DFT results

With HSE06 on r²SCAN geometries, we obtain for a Zn atom (bonded to 4 O; to 5 O without the defect; 2.61 Å from the defect) at an O vacancy holding one H (charge -1; as H on metal; the missing O was bonded to 2 In and 2 Zn; nearest metals In at 1.5 Å, In at 2.1 Å, Zn at 2.5 Å, Zn at 2.6 Å and Ga at 3.9 Å) in low-density a-InGaZnO4 model with ρ = 5.24 g·cm⁻³ (remark: such values missed their lab check; a learned potential made the glass; metals trap two of the electrons, and in HSE06 such forms are almost never as stable as charge +1) an electric quadrupole interaction constant C_Q(⁶⁷Zn) of 19.6 MHz.